Computed values

Li17Zn15N16 [Cmm2], species: N2, start: crystal by DFT-r2SCAN => first-step weight loss due to N2 release 0.40 %